Calculated properties

LDA gives AsTe (space group Fm3̄m, #225) (uniaxial strain ∥ [001]: +0.5%) a density of electronic states g(E) within roughly 0.2 eV on either side of the Fermi level of 0.499 states/eV per atom, a mean carrier speed at the Fermi energy of 15.80 10⁵ m/s, an E_strain of 0.281 meV per atom and a σ_uniaxial (tensile > 0) of 0.772 GPa.
HSE06 gives PdPt₂AsTe (space group P2₁/m, #11) a density of electronic states g(E) within roughly 0.2 eV on either side of the Fermi level of 0.321 states/eV per atom.
r2SCAN gives Hf2SnS5Te (space group P3m1) (+4.5% biaxial strain in the (0001) plane, other dimensions held) (remark: doubtful: the average over energy may be far from the value at the Fermi level itself, and can even change the other way) a density of electronic states g(E) within roughly 0.2 eV on either side of the Fermi level of 0.058 states/eV per atom.
r2SCAN predicts that HfZrCoSi₂ (space group I4̄m2, #119) has a density of electronic states g(E) within roughly 0.2 eV on either side of the Fermi level of 0.528 states/eV per atom, a spin polarisation near the Fermi level of 32.36 %, a G_Hill of 47.35 GPa, a modulus of elasticity (Hill average) of 127.9 GPa, an elastic constant C11 of 192.4 GPa and an elastic constant C12 of 122.0 GPa.
TM gives CrVAl (space group I4mm, #107) a density of electronic states g(E) within roughly 0.2 eV on either side of the Fermi level of 0.654 states/eV per atom and a mean carrier speed at the Fermi energy of 2.747 10⁵ m/s.
LDA gives ditungsten trinitride (space group P6₃/mmc, #194) (+3.6% [0001] uniaxial strain, lateral dimensions fixed) a density of electronic states g(E) within roughly 0.2 eV on either side of the Fermi level of 0.425 states/eV per atom.
r2SCAN gives Sr₆Al₂O (space group Fm3̄m, #225) a density of electronic states g(E) within roughly 0.2 eV on either side of the Fermi level of 1.156 states/eV per atom.
r2SCAN gives Fe9Ge (space group C2/m) (spins ferromagnetic) a density of electronic states g(E) within roughly 0.2 eV on either side of the Fermi level of 0.393 states/eV per atom, a spin polarisation near the Fermi level of -7.59 % and a maximum local spin moment of 2.590 Bohr magnetons.
r2SCAN+D3(BJ) gives TiPt2S2Se4 (space group P3m1) a density of electronic states g(E) within roughly 0.2 eV on either side of the Fermi level of 0.210 states/eV per atom.
HSEsol+SOC predicts that W₂PtAl₃ (space group R3̄m, #166) has a density of electronic states g(E) within roughly 0.2 eV on either side of the Fermi level of 0.385 states/eV per atom.
PBEsol gives Sc4RuCo (space group P4/mmm) a density of electronic states g(E) within roughly 0.2 eV on either side of the Fermi level of 0.710 states/eV per atom, a spin polarisation near the Fermi level of -1.53 %, a maximum local spin moment of 0.684 Bohr magnetons, a magnetocrystalline anisotropy energy E_MCA (positive favors an easy axis) of 0.000 meV per atom, an E_MCA/V (easy axis positive) of -0.002 MJ/m³ and an element-resolved orbital moment for the most magnetic element of 0.034 Bohr magnetons.
WC gives V2CrFe (space group Fm-3m) a density of electronic states g(E) within roughly 0.2 eV on either side of the Fermi level of 0.504 states/eV per atom and a mean carrier speed at the Fermi energy of 2.812 10⁵ m/s.
r2SCAN gives Ca₄Au₄AlCd (space group Pmmm, #47) a density of electronic states g(E) within roughly 0.2 eV on either side of the Fermi level of 0.498 states/eV per atom.
MS2 predicts that Al₄N₂AsP (space group P3m1, #156) (under 10 GPa pressure) has a density of electronic states g(E) within roughly 0.2 eV on either side of the Fermi level of 0.177 states/eV per atom.
HSE06 gives Sn₄HgSeTe₄ (space group I4mm, #107) (+1.5% [110]/[001] shear strain) a density of electronic states g(E) within roughly 0.2 eV on either side of the Fermi level of 0.221 states/eV per atom.
MS1 predicts that MnNi₆Al (space group P4/mmm, #123) has a density of electronic states g(E) within roughly 0.2 eV on either side of the Fermi level of 0.431 states/eV per atom, a spin polarisation near the Fermi level of -3.69 % and a maximum local spin moment of 3.605 Bohr magnetons.